Simulation summary

GdCo5As2P (Cmcm) was studied in PBE+U, where its magnetic moment equals 0.64 μB/atom.
Within PBEsol0, YScTa2O8 (P2) is found to have a calculated smallest direct gap of 6.524 eV.